DFT results

We ran r²SCAN with HSE06 band edges on Ta on the Bi site in triclinic Bi₃TaO₇ [P1̄, #2] (Wyckoff position 2i (0.49, 0.01, 0.76), at the chemical potential limit that most favours the defect) and found that its formation energy with Fermi level in mid gap is 0.45 eV.